| Crystal | Case | Method | Remark | Shortest Cl–Mo separation, defect charge -1 [Å] | off-centre displacement of the Cl atom at charge -1 [Å] |
|---|---|---|---|---|---|
| 2H-MoTe2 | chlorine-on-tellurium substitution (Cl_Te) | hybrid DFT (HSE06) | this charge state isn't settled | 2.42 | 0.18 |